Relaxed structures from a DFT study of C2H5 adsorbed on Ir(111) precovered with 1.9 (Cp) per nm²

They can include metastable forms and reference structures, such as a clean host or a free molecule. Learned potentials proposed many of the starting structures, and made any amorphous part.

A slab (C17H20Ir150), relaxed in rev-vdW-DF2 with the first 100 atoms held:
187
Lattice="13.643 0 0 -6.8215 11.8152 0 0 0 27.5" pbc="T T F"
Ir 1.364 0.788 6
Ir 4.093 0.788 6
Ir 6.821 0.788 6
Ir 9.55 0.788 6
Ir 12.279 0.788 6
Ir 0 3.151 6
Ir 2.729 3.151 6
Ir 5.457 3.151 6
Ir 8.186 3.151 6
Ir 10.914 3.151 6
Ir -1.364 5.514 6
Ir 1.364 5.514 6
Ir 4.093 5.514 6
Ir 6.822 5.514 6
Ir 9.55 5.514 6
Ir -2.729 7.877 6
Ir 0 7.877 6
Ir 2.729 7.877 6
Ir 5.457 7.877 6
Ir 8.186 7.877 6
Ir -4.093 10.24 6
Ir -1.364 10.24 6
Ir 1.364 10.24 6
Ir 4.093 10.24 6
Ir 6.822 10.24 6
Ir 0 0 8.228
Ir 2.729 0 8.228
Ir 5.457 0 8.228
Ir 8.186 0 8.228
Ir 10.914 0 8.228
Ir -1.364 2.363 8.228
Ir 1.364 2.363 8.228
Ir 4.093 2.363 8.228
Ir 6.822 2.363 8.228
Ir 9.55 2.363 8.228
Ir -2.729 4.726 8.228
Ir 0 4.726 8.228
Ir 2.729 4.726 8.228
Ir 5.457 4.726 8.228
Ir 8.186 4.726 8.228
Ir -4.093 7.089 8.228
Ir -1.364 7.089 8.228
Ir 1.364 7.089 8.228
Ir 4.093 7.089 8.228
Ir 6.821 7.089 8.228
Ir -5.457 9.452 8.228
Ir -2.729 9.452 8.228
Ir 0 9.452 8.228
Ir 2.729 9.452 8.228
Ir 5.457 9.452 8.228
Ir 0 1.575 10.456
Ir 2.729 1.575 10.456
Ir 5.457 1.575 10.456
Ir 8.186 1.575 10.456
Ir 10.914 1.575 10.456
Ir -1.364 3.938 10.456
Ir 1.364 3.938 10.456
Ir 4.093 3.938 10.456
Ir 6.822 3.938 10.456
Ir 9.55 3.938 10.456
Ir -2.729 6.301 10.456
Ir 0 6.301 10.456
Ir 2.729 6.301 10.456
Ir 5.457 6.301 10.456
Ir 8.186 6.301 10.456
Ir -4.093 8.665 10.456
Ir -1.364 8.665 10.456
Ir 1.364 8.665 10.456
Ir 4.093 8.665 10.456
Ir 6.821 8.665 10.456
Ir -5.457 11.027 10.456
Ir -2.729 11.027 10.456
Ir 0 11.027 10.456
Ir 2.729 11.027 10.456
Ir 5.457 11.027 10.456
Ir 1.364 0.788 12.684
Ir 4.093 0.788 12.684
Ir 6.821 0.788 12.684
Ir 9.55 0.788 12.684
Ir 12.279 0.788 12.684
Ir 0 3.151 12.684
Ir 2.729 3.151 12.684
Ir 5.457 3.151 12.684
Ir 8.186 3.151 12.684
Ir 10.914 3.151 12.684
Ir -1.364 5.514 12.684
Ir 1.364 5.514 12.684
Ir 4.093 5.514 12.684
Ir 6.822 5.514 12.684
Ir 9.55 5.514 12.684
Ir -2.729 7.877 12.684
Ir 0 7.877 12.684
Ir 2.729 7.877 12.684
Ir 5.457 7.877 12.684
Ir 8.186 7.877 12.684
Ir -4.093 10.24 12.684
Ir -1.364 10.24 12.684
Ir 1.364 10.24 12.684
Ir 4.093 10.24 12.684
Ir 6.822 10.24 12.684
Ir 5.457 -0.001 14.912
Ir 10.913 0 14.915
Ir 1.362 2.364 14.904
Ir 4.111 2.352 14.904
Ir 6.812 2.354 14.914
Ir 9.56 2.355 14.917
Ir 12.263 2.351 14.901
Ir -2.727 4.724 14.882
Ir 0.002 4.745 14.902
Ir 2.728 4.747 14.903
Ir 5.46 4.724 14.883
Ir 8.185 4.735 14.906
Ir -1.353 7.084 14.917
Ir 1.363 7.09 14.914
Ir 4.078 7.085 14.915
Ir 6.829 7.084 14.905
Ir 9.541 7.084 14.902
Ir -5.455 9.451 14.883
Ir -2.726 9.464 14.915
Ir 0.008 9.457 14.917
Ir 2.723 9.455 14.918
Ir 5.454 9.466 14.916
Ir -4.075 11.805 14.904
Ir 1.364 11.807 14.919
Ir 6.803 11.805 14.902
Ir 0.031 1.593 17.044
Ir 2.697 1.594 17.042
Ir 8.185 1.616 17.04
Ir 1.364 3.903 17.045
Ir -1.399 8.645 17.038
Ir 4.13 8.643 17.042
Ir -1.385 3.949 17.065
Ir 4.111 3.951 17.061
Ir 6.814 3.96 17.072
Ir 9.557 3.96 17.07
Ir -2.745 6.282 17.067
Ir 5.47 6.286 17.066
Ir -4.117 8.661 17.071
Ir 1.362 8.668 17.137
Ir 6.841 8.662 17.068
Ir -5.46 11.007 17.06
Ir 0.001 11.026 17.136
Ir 2.724 11.027 17.137
Ir 5.46 1.614 17.277
Ir 10.904 1.614 17.277
Ir -0.039 6.29 17.277
Ir 2.762 6.287 17.281
Ir 8.187 6.307 17.258
Ir -2.761 11.006 17.277
Ir 5.485 11.005 17.281
C 1.359 8.091 19.19
C -0.501 11.315 19.188
C 3.224 11.317 19.19
C 6.125 0.982 19.272
C 10.242 0.984 19.274
C 4.719 1.284 19.31
C 11.648 1.286 19.312
C 0.614 5.811 19.312
C 2.104 5.811 19.313
C 0.173 7.18 19.273
C 2.545 7.18 19.275
C -1.882 10.743 19.272
C 4.605 10.745 19.275
C -2.848 11.809 19.31
C 5.571 11.811 19.313
C 8.142 6.278 19.385
H 6.891 1.64 19.685
H 9.477 1.644 19.686
H 8.089 5.215 19.668
H 7.186 6.746 19.671
H -0.78 7.514 19.686
H 3.498 7.513 19.688
H -2.069 9.75 19.685
H 4.792 9.752 19.687
H 4.299 2.187 19.755
H 12.069 2.19 19.753
H 0.042 4.995 19.753
H 2.675 4.995 19.756
H -3.374 6.494 19.824
H -4.274 8.03 19.822
H 1.359 8.97 19.846
H 0.261 10.875 19.843
H 2.462 10.878 19.847
H -3.84 11.722 19.755
H 6.563 11.723 19.756
C 9.303 6.96 20.091
H 9.183 6.892 21.189

A slab (C17H20Ir150), relaxed in rev-vdW-DF2 with the first 100 atoms held:
187
Lattice="13.643 0 0 -6.8215 11.8152 0 0 0 27.5" pbc="T T F"
Ir 1.364 0.788 6
Ir 4.093 0.788 6
Ir 6.821 0.788 6
Ir 9.55 0.788 6
Ir 12.279 0.788 6
Ir 0 3.151 6
Ir 2.729 3.151 6
Ir 5.457 3.151 6
Ir 8.186 3.151 6
Ir 10.914 3.151 6
Ir -1.364 5.514 6
Ir 1.364 5.514 6
Ir 4.093 5.514 6
Ir 6.822 5.514 6
Ir 9.55 5.514 6
Ir -2.729 7.877 6
Ir 0 7.877 6
Ir 2.729 7.877 6
Ir 5.457 7.877 6
Ir 8.186 7.877 6
Ir -4.093 10.24 6
Ir -1.364 10.24 6
Ir 1.364 10.24 6
Ir 4.093 10.24 6
Ir 6.822 10.24 6
Ir 0 0 8.228
Ir 2.729 0 8.228
Ir 5.457 0 8.228
Ir 8.186 0 8.228
Ir 10.914 0 8.228
Ir -1.364 2.363 8.228
Ir 1.364 2.363 8.228
Ir 4.093 2.363 8.228
Ir 6.822 2.363 8.228
Ir 9.55 2.363 8.228
Ir -2.729 4.726 8.228
Ir 0 4.726 8.228
Ir 2.729 4.726 8.228
Ir 5.457 4.726 8.228
Ir 8.186 4.726 8.228
Ir -4.093 7.089 8.228
Ir -1.364 7.089 8.228
Ir 1.364 7.089 8.228
Ir 4.093 7.089 8.228
Ir 6.821 7.089 8.228
Ir -5.457 9.452 8.228
Ir -2.729 9.452 8.228
Ir 0 9.452 8.228
Ir 2.729 9.452 8.228
Ir 5.457 9.452 8.228
Ir 0 1.575 10.456
Ir 2.729 1.575 10.456
Ir 5.457 1.575 10.456
Ir 8.186 1.575 10.456
Ir 10.914 1.575 10.456
Ir -1.364 3.938 10.456
Ir 1.364 3.938 10.456
Ir 4.093 3.938 10.456
Ir 6.822 3.938 10.456
Ir 9.55 3.938 10.456
Ir -2.729 6.301 10.456
Ir 0 6.301 10.456
Ir 2.729 6.301 10.456
Ir 5.457 6.301 10.456
Ir 8.186 6.301 10.456
Ir -4.093 8.665 10.456
Ir -1.364 8.665 10.456
Ir 1.364 8.665 10.456
Ir 4.093 8.665 10.456
Ir 6.821 8.665 10.456
Ir -5.457 11.027 10.456
Ir -2.729 11.027 10.456
Ir 0 11.027 10.456
Ir 2.729 11.027 10.456
Ir 5.457 11.027 10.456
Ir 1.364 0.788 12.684
Ir 4.093 0.788 12.684
Ir 6.821 0.788 12.684
Ir 9.55 0.788 12.684
Ir 12.279 0.788 12.684
Ir 0 3.151 12.684
Ir 2.729 3.151 12.684
Ir 5.457 3.151 12.684
Ir 8.186 3.151 12.684
Ir 10.914 3.151 12.684
Ir -1.364 5.514 12.684
Ir 1.364 5.514 12.684
Ir 4.093 5.514 12.684
Ir 6.822 5.514 12.684
Ir 9.55 5.514 12.684
Ir -2.729 7.877 12.684
Ir 0 7.877 12.684
Ir 2.729 7.877 12.684
Ir 5.457 7.877 12.684
Ir 8.186 7.877 12.684
Ir -4.093 10.24 12.684
Ir -1.364 10.24 12.684
Ir 1.364 10.24 12.684
Ir 4.093 10.24 12.684
Ir 6.822 10.24 12.684
Ir 10.917 0.001 14.914
Ir 1.368 2.368 14.903
Ir 4.106 2.372 14.927
Ir 6.817 2.355 14.901
Ir 9.561 2.356 14.917
Ir 12.267 2.35 14.903
Ir 0.012 4.719 14.899
Ir 2.733 4.729 14.912
Ir 5.445 4.715 14.901
Ir 8.179 4.734 14.907
Ir 10.912 4.721 14.883
Ir -1.363 7.095 14.899
Ir 1.383 7.087 14.917
Ir 4.082 7.085 14.906
Ir 6.825 7.081 14.908
Ir 9.539 7.082 14.9
Ir -5.455 9.454 14.88
Ir -2.724 9.469 14.905
Ir 0.002 9.472 14.905
Ir 2.729 9.458 14.898
Ir 5.458 9.466 14.915
Ir -4.079 11.808 14.914
Ir -1.362 11.813 14.915
Ir 1.363 11.803 14.93
Ir 6.808 11.811 14.904
Ir 0.019 1.589 17.045
Ir 2.693 1.556 17.038
Ir 8.188 1.618 17.04
Ir 5.482 6.312 17.04
Ir -1.371 8.626 17.045
Ir 5.471 1.588 17.144
Ir 1.333 3.929 17.147
Ir 6.83 3.941 17.063
Ir -1.376 3.965 17.066
Ir 9.558 3.96 17.071
Ir -2.727 6.294 17.067
Ir -0.039 6.317 17.056
Ir -4.114 8.657 17.065
Ir 1.369 8.668 17.066
Ir 4.096 8.652 17.052
Ir 6.84 8.659 17.067
Ir -5.458 11.002 17.065
Ir 2.732 11.008 17.142
Ir 8.189 6.308 17.244
Ir 10.91 1.613 17.278
Ir 4.101 3.936 17.268
Ir 2.712 6.336 17.271
Ir -2.769 11.009 17.279
Ir 0.014 11.015 17.271
Ir 5.487 11.003 17.279
C 5.44 0.991 19.194
C 1.837 4.247 19.193
C 3.241 11.31 19.194
C 4.259 0.07 19.276
C 6.628 0.088 19.269
C 10.259 0.98 19.274
C 11.665 1.282 19.311
C 3.214 3.671 19.268
C 4.186 4.729 19.312
C 2.039 5.728 19.271
C 3.446 6.022 19.315
C -2.11 10.52 19.313
C -0.621 10.531 19.311
C 4.623 10.741 19.278
C 5.587 11.807 19.313
C 8.111 6.252 19.372
H 8.18 5.186 19.648
H 7.104 6.605 19.648
H 3.301 0.389 19.69
H 7.573 0.44 19.681
H 9.499 1.645 19.688
H 3.384 2.677 19.678
H 1.267 6.387 19.67
H -0.043 9.715 19.747
H 4.808 9.746 19.683
H 6.584 11.72 19.747
H 12.083 2.188 19.751
H 1.068 3.807 19.84
H 5.18 4.638 19.754
H 3.874 6.925 19.751
H -4.524 8.129 19.832
H -2.674 9.696 19.751
H 2.484 10.858 19.848
H 5.45 1.871 19.85
H -3.454 6.706 19.867
C 9.172 7.059 20.104
H 9.03 6.983 21.199

A slab (C17H20Ir150), relaxed in rev-vdW-DF2 with the first 100 atoms held:
187
Lattice="13.643 0 0 -6.8215 11.8152 0 0 0 27.5" pbc="T T F"
Ir 1.364 0.788 6
Ir 4.093 0.788 6
Ir 6.821 0.788 6
Ir 9.55 0.788 6
Ir 12.279 0.788 6
Ir 0 3.151 6
Ir 2.729 3.151 6
Ir 5.457 3.151 6
Ir 8.186 3.151 6
Ir 10.914 3.151 6
Ir -1.364 5.514 6
Ir 1.364 5.514 6
Ir 4.093 5.514 6
Ir 6.822 5.514 6
Ir 9.55 5.514 6
Ir -2.729 7.877 6
Ir 0 7.877 6
Ir 2.729 7.877 6
Ir 5.457 7.877 6
Ir 8.186 7.877 6
Ir -4.093 10.24 6
Ir -1.364 10.24 6
Ir 1.364 10.24 6
Ir 4.093 10.24 6
Ir 6.822 10.24 6
Ir 0 0 8.228
Ir 2.729 0 8.228
Ir 5.457 0 8.228
Ir 8.186 0 8.228
Ir 10.914 0 8.228
Ir -1.364 2.363 8.228
Ir 1.364 2.363 8.228
Ir 4.093 2.363 8.228
Ir 6.822 2.363 8.228
Ir 9.55 2.363 8.228
Ir -2.729 4.726 8.228
Ir 0 4.726 8.228
Ir 2.729 4.726 8.228
Ir 5.457 4.726 8.228
Ir 8.186 4.726 8.228
Ir -4.093 7.089 8.228
Ir -1.364 7.089 8.228
Ir 1.364 7.089 8.228
Ir 4.093 7.089 8.228
Ir 6.821 7.089 8.228
Ir -5.457 9.452 8.228
Ir -2.729 9.452 8.228
Ir 0 9.452 8.228
Ir 2.729 9.452 8.228
Ir 5.457 9.452 8.228
Ir 0 1.575 10.456
Ir 2.729 1.575 10.456
Ir 5.457 1.575 10.456
Ir 8.186 1.575 10.456
Ir 10.914 1.575 10.456
Ir -1.364 3.938 10.456
Ir 1.364 3.938 10.456
Ir 4.093 3.938 10.456
Ir 6.822 3.938 10.456
Ir 9.55 3.938 10.456
Ir -2.729 6.301 10.456
Ir 0 6.301 10.456
Ir 2.729 6.301 10.456
Ir 5.457 6.301 10.456
Ir 8.186 6.301 10.456
Ir -4.093 8.665 10.456
Ir -1.364 8.665 10.456
Ir 1.364 8.665 10.456
Ir 4.093 8.665 10.456
Ir 6.821 8.665 10.456
Ir -5.457 11.027 10.456
Ir -2.729 11.027 10.456
Ir 0 11.027 10.456
Ir 2.729 11.027 10.456
Ir 5.457 11.027 10.456
Ir 1.364 0.788 12.684
Ir 4.093 0.788 12.684
Ir 6.821 0.788 12.684
Ir 9.55 0.788 12.684
Ir 12.279 0.788 12.684
Ir 0 3.151 12.684
Ir 2.729 3.151 12.684
Ir 5.457 3.151 12.684
Ir 8.186 3.151 12.684
Ir 10.914 3.151 12.684
Ir -1.364 5.514 12.684
Ir 1.364 5.514 12.684
Ir 4.093 5.514 12.684
Ir 6.822 5.514 12.684
Ir 9.55 5.514 12.684
Ir -2.729 7.877 12.684
Ir 0 7.877 12.684
Ir 2.729 7.877 12.684
Ir 5.457 7.877 12.684
Ir 8.186 7.877 12.684
Ir -4.093 10.24 12.684
Ir -1.364 10.24 12.684
Ir 1.364 10.24 12.684
Ir 4.093 10.24 12.684
Ir 6.822 10.24 12.684
Ir 2.72 0.003 14.931
Ir 5.454 0.013 14.916
Ir 8.182 0 14.883
Ir 10.918 0.001 14.902
Ir -1.362 2.379 14.908
Ir 1.371 2.358 14.898
Ir 4.095 2.363 14.912
Ir 6.805 2.356 14.903
Ir 9.55 2.385 14.904
Ir -2.728 4.724 14.911
Ir -0.009 4.713 14.916
Ir 2.743 4.721 14.917
Ir 5.448 4.718 14.903
Ir 8.194 4.717 14.918
Ir -4.088 7.094 14.915
Ir -1.369 7.083 14.895
Ir 1.359 7.098 14.905
Ir 4.096 7.087 14.882
Ir 6.823 7.103 14.911
Ir 0.005 9.442 14.905
Ir 2.716 9.442 14.9
Ir 5.474 9.443 14.905
Ir -5.458 9.454 14.914
Ir -2.739 9.451 14.901
Ir -6.802 11.806 14.908
Ir 10.908 1.533 17.05
Ir 6.832 3.944 17.045
Ir 8.151 6.282 17.038
Ir -2.694 11.003 17.042
Ir 5.424 11.043 17.043
Ir 8.189 1.546 17.061
Ir 0.006 1.581 17.06
Ir 2.712 1.588 17.144
Ir 1.352 3.949 17.052
Ir -2.716 6.319 17.137
Ir 0.024 6.321 17.051
Ir 2.733 6.328 17.067
Ir 5.43 6.317 17.069
Ir -4.073 8.66 17.147
Ir -1.357 8.662 17.067
Ir 4.072 8.653 17.063
Ir 0.015 11.022 17.068
Ir 2.73 11.029 17.067
Ir 5.483 1.553 17.284
Ir -1.333 3.931 17.275
Ir 9.521 3.929 17.268
Ir 4.081 3.979 17.28
Ir 6.785 8.639 17.275
Ir 1.365 8.675 17.261
Ir -5.465 11.044 17.274
C 3.225 1.877 19.196
C -2.721 5.739 19.189
C -4.606 8.931 19.192
C 4.608 1.302 19.277
C 5.573 2.368 19.315
C 3.424 3.358 19.278
C -1.98 3.461 19.312
C 10.173 3.461 19.307
C 4.83 3.658 19.315
C -1.538 4.828 19.274
C 9.734 4.83 19.267
C 7.655 8.361 19.272
C 6.69 9.428 19.311
C -4.802 10.412 19.27
C 7.436 10.717 19.311
C 1.339 8.616 19.388
H 4.802 0.311 19.693
H 9.604 2.642 19.75
H 2.653 4.016 19.683
H -0.583 5.171 19.677
H 8.781 5.167 19.678
H 7.466 7.367 19.68
H 0.435 8.047 19.662
H 2.213 8.012 19.681
H 5.694 9.342 19.748
H -4.03 11.056 19.688
H 2.454 1.448 19.849
H 6.565 2.277 19.759
H -1.411 2.641 19.752
H 5.251 4.565 19.751
H -2.714 6.625 19.836
H -3.839 8.497 19.845
H 0.482 10.578 19.822
H -6.63 11.62 19.753
H 2.256 10.545 19.853
C 1.354 9.959 20.1
H 1.331 9.814 21.198

A slab (C17H20Ir150), relaxed in rev-vdW-DF2 with the first 100 atoms held:
187
Lattice="13.643 0 0 -6.8215 11.8152 0 0 0 27.5" pbc="T T F"
Ir 1.364 0.788 6
Ir 4.093 0.788 6
Ir 6.821 0.788 6
Ir 9.55 0.788 6
Ir 12.279 0.788 6
Ir 0 3.151 6
Ir 2.729 3.151 6
Ir 5.457 3.151 6
Ir 8.186 3.151 6
Ir 10.914 3.151 6
Ir -1.364 5.514 6
Ir 1.364 5.514 6
Ir 4.093 5.514 6
Ir 6.822 5.514 6
Ir 9.55 5.514 6
Ir -2.729 7.877 6
Ir 0 7.877 6
Ir 2.729 7.877 6
Ir 5.457 7.877 6
Ir 8.186 7.877 6
Ir -4.093 10.24 6
Ir -1.364 10.24 6
Ir 1.364 10.24 6
Ir 4.093 10.24 6
Ir 6.822 10.24 6
Ir 0 0 8.228
Ir 2.729 0 8.228
Ir 5.457 0 8.228
Ir 8.186 0 8.228
Ir 10.914 0 8.228
Ir -1.364 2.363 8.228
Ir 1.364 2.363 8.228
Ir 4.093 2.363 8.228
Ir 6.822 2.363 8.228
Ir 9.55 2.363 8.228
Ir -2.729 4.726 8.228
Ir 0 4.726 8.228
Ir 2.729 4.726 8.228
Ir 5.457 4.726 8.228
Ir 8.186 4.726 8.228
Ir -4.093 7.089 8.228
Ir -1.364 7.089 8.228
Ir 1.364 7.089 8.228
Ir 4.093 7.089 8.228
Ir 6.821 7.089 8.228
Ir -5.457 9.452 8.228
Ir -2.729 9.452 8.228
Ir 0 9.452 8.228
Ir 2.729 9.452 8.228
Ir 5.457 9.452 8.228
Ir 0 1.575 10.456
Ir 2.729 1.575 10.456
Ir 5.457 1.575 10.456
Ir 8.186 1.575 10.456
Ir 10.914 1.575 10.456
Ir -1.364 3.938 10.456
Ir 1.364 3.938 10.456
Ir 4.093 3.938 10.456
Ir 6.822 3.938 10.456
Ir 9.55 3.938 10.456
Ir -2.729 6.301 10.456
Ir 0 6.301 10.456
Ir 2.729 6.301 10.456
Ir 5.457 6.301 10.456
Ir 8.186 6.301 10.456
Ir -4.093 8.665 10.456
Ir -1.364 8.665 10.456
Ir 1.364 8.665 10.456
Ir 4.093 8.665 10.456
Ir 6.821 8.665 10.456
Ir -5.457 11.027 10.456
Ir -2.729 11.027 10.456
Ir 0 11.027 10.456
Ir 2.729 11.027 10.456
Ir 5.457 11.027 10.456
Ir 1.364 0.788 12.684
Ir 4.093 0.788 12.684
Ir 6.821 0.788 12.684
Ir 9.55 0.788 12.684
Ir 12.279 0.788 12.684
Ir 0 3.151 12.684
Ir 2.729 3.151 12.684
Ir 5.457 3.151 12.684
Ir 8.186 3.151 12.684
Ir 10.914 3.151 12.684
Ir -1.364 5.514 12.684
Ir 1.364 5.514 12.684
Ir 4.093 5.514 12.684
Ir 6.822 5.514 12.684
Ir 9.55 5.514 12.684
Ir -2.729 7.877 12.684
Ir 0 7.877 12.684
Ir 2.729 7.877 12.684
Ir 5.457 7.877 12.684
Ir 8.186 7.877 12.684
Ir -4.093 10.24 12.684
Ir -1.364 10.24 12.684
Ir 1.364 10.24 12.684
Ir 4.093 10.24 12.684
Ir 6.822 10.24 12.684
Ir 0.002 0.016 14.9
Ir 5.46 0.013 14.903
Ir 8.184 0.017 14.903
Ir 10.913 0.004 14.883
Ir -1.353 2.364 14.905
Ir 1.354 2.364 14.905
Ir 4.105 2.353 14.917
Ir 6.823 2.361 14.912
Ir 9.538 2.359 14.916
Ir -2.733 4.736 14.902
Ir 0.003 4.733 14.895
Ir 2.736 4.74 14.916
Ir 5.465 4.723 14.899
Ir 8.179 4.732 14.931
Ir -1.366 7.083 14.915
Ir 1.366 7.09 14.911
Ir 4.08 7.079 14.908
Ir 6.84 7.077 14.908
Ir 9.548 7.089 14.914
Ir -5.441 9.442 14.906
Ir -2.74 9.444 14.911
Ir 0.012 9.45 14.918
Ir 2.71 9.441 14.905
Ir 5.458 9.449 14.902
Ir -4.089 11.814 14.882
Ir 9.588 3.92 17.042
Ir -1.365 8.704 17.038
Ir 4.126 8.691 17.05
Ir 6.791 8.686 17.043
Ir 0 11.016 17.045
Ir 2.708 1.558 17.067
Ir 10.926 1.565 17.068
Ir -1.359 3.933 17.067
Ir 1.36 3.907 17.051
Ir 4.077 3.944 17.052
Ir 6.802 3.947 17.144
Ir -2.715 6.286 17.147
Ir -0.008 6.281 17.137
Ir 5.455 6.293 17.06
Ir -2.756 11.043 17.069
Ir 2.755 11.039 17.061
Ir 5.456 11.026 17.067
Ir -5.458 11.051 17.064
Ir -0.01 1.569 17.261
Ir 5.415 1.566 17.279
Ir 8.217 1.564 17.284
Ir 2.751 6.278 17.275
Ir 8.167 6.3 17.274
Ir -4.089 8.708 17.275
Ir 1.358 8.694 17.268
C 6.809 3.357 19.196
C -3.216 6.613 19.192
C 0.49 6.577 19.188
C 6.067 1.077 19.316
C 7.556 1.078 19.316
C 5.625 2.445 19.278
C 7.997 2.447 19.278
C 1.871 6.007 19.274
C 9.047 6.042 19.27
C 2.835 7.073 19.312
C 8.08 7.106 19.311
C -3.413 8.095 19.272
C 0.684 8.059 19.267
C -4.819 8.397 19.312
C 2.089 8.364 19.307
C 0.025 1.617 19.388
H 0.975 1.141 19.682
H 0.088 2.683 19.665
H 4.67 2.784 19.683
H 8.953 2.773 19.693
H 2.052 5.009 19.677
H 8.875 5.052 19.688
H -0.084 8.717 19.678
H -2.647 8.756 19.68
H -5.243 9.302 19.749
H 2.513 9.266 19.75
H 5.492 0.259 19.751
H 8.13 0.263 19.759
H 11.535 1.419 19.808
H 6.795 4.24 19.849
H -0.273 6.128 19.836
H -2.456 6.165 19.845
H 3.829 6.99 19.753
H 7.087 7.02 19.754
H 5.6 11.697 19.854
C 12.496 0.956 20.096
H 12.605 1.051 21.194
